Calculated properties

[DFT (PBEsol)] Ga5NP4 (Imm2), (100) surface, 5.6 Å film: surface energy σ = 0.91 J/m^2
[hybrid DFT (HSE06)] (010) Se1 Sr6 Te5 surface (#12), 13.9 Å film: avg. NN distance rNN = 3.213 Å, extent of the slab's atomic coordinates along the surface normal = 11.87 Å, minimum nearest-neighbour distance = 3.054 Å
[PBEsol+DMFT] Co3Pt4Cu (P4/mmm), (110) surface, 3.8 Å film: maximum dynamically screened moment of a d shell in the paramagnetic state = 1.897 μB, largest instantaneous d-shell moment m_inst = 2.029 μB
[MS2] Ir1 Pt1 Sr6 (#163), neutral point defect Sr_Pt, 32-atom cell, from the pure elements (remark: doubtful: it includes the strain energy of another functional's geometry): defect formation energy = 2.68 eV
[SOGGA] (11-20) Al1 Hf2 N1 surface (#166), 9.5 Å film: calculated band gap Eg = 0.00 eV
[DFT (r2SCAN)] Al1 Mn1 Pt1 Ti1 (#216), point defect Ir_Pt, 1 in 8 (remark: doubtful): total spin moment per cell = 5 μB
[HISS] Ga8 N1 P7 (#146): calculated widest DOS gap near the Fermi level EF = 0.819 eV, calculated HOMO-LUMO energy gap ΔEHL = 0.819 eV
[MACE-MPA-0 (machine-learned potential)] C1 Cr2 La1 Si2 (#123): cell volume per atom = 14.7 Å³ per atom